First-principles data

an O vacancy near the interface of amorphous Al2O3 on bixbyite In2O3(001), 0.1 Å into the bixbyite In2O3 from interface 2, at a site bonded to 1 Al + 2 In | HSE06 (remark: one site in one model) | integrated spin density in charge state +1: 1 μB | d(In–In), shortest across the vacancy in the +1 charge state: 3.61 Å | largest Hirshfeld-projected spin on any one atom, an In atom, charge state +1: 0.25 μB
bare Ir(111), ordered monolayer of the carboxylic acid C7H6O2 (R-COOH → RCOO* + ½ H2, R = phenyl), 5.24 molecules per nm², 2 per cell | BEEF-vdW on rev-vdW-DF2 geometries (remark: this kind of calculation missed its lab check; such changes were mostly too negative) | work function change upon coating: -2.32 eV
H$_3$PO$_4$-mediated Sc–O bond scission in the Sc$_2$O$_3$ model cluster ScF$_2$(H$_2$O)-OSc(OH)$_2$(H$_2$O) in water, 3 further explicit waters, etchant at 1 mol/L, a path on which the metal first binds the new group | LC-ωPBE-D3(BJ)/SMD//B3LYP-D4 (remark: this method missed its lab check; the change with temperature is unreliable; the metal has fewer neighbors than in many solids, so may react far more easily than its film; the metal may hold too few waters; ωB97M-V's barriers on metals are below measured ones; forms with a further bridge, which can be much lower, were left out) | log10 k (Eyring, per bond, k in s⁻¹, 80 °C, 1 M etchant): 6.3 | log10 k (Eyring, per bond, k in s⁻¹, 160 °C, 1 M etchant): 7.4
Mo(CO)4* dissociating to Mo(CO)3* + CO* on Mo/Si-terminated tetragonal MoSi2 (110) | harmonic transition-state theory on rev-vdW-DF2 (remark: this method missed its lab check on barriers; a ligand is bound by another atom than usual) | log10(k$_f$/s⁻¹) at 200 °C: 11.4 | log10(k$_f$/s⁻¹) at 300 °C: 11.8 | log10(k$_f$/s⁻¹) at 400 °C: 12.1